Computed values

When free carriers (electrons) in CaCuSF (P4/nmm, No. 129) is calculated with HSE06 + spin-orbit coupling, the Seebeck coefficient at 300 K and a carrier concentration of 1e+18 cm⁻³ is -366 uV/K, the Seebeck coefficient at 300 K and a carrier concentration of 1e+19 cm⁻³ is -180 uV/K and the Seebeck coefficient at 300 K and a carrier concentration of 1e+20 cm⁻³ is -53 uV/K.
We ran HSE06 on free carriers (electrons) in neodymium platinum boride (NdPt3B) (P4mm, No. 99) and found that its Seebeck coefficient at 300 K and a carrier concentration of 1e+18 cm⁻³ is 0 uV/K, its Seebeck coefficient at 300 K and a carrier concentration of 1e+19 cm⁻³ is 0 uV/K, its Seebeck coefficient at 300 K and a carrier concentration of 1e+20 cm⁻³ is 0 uV/K and its Seebeck coefficient at 300 K and a carrier concentration of 1e+21 cm⁻³ is -2 uV/K.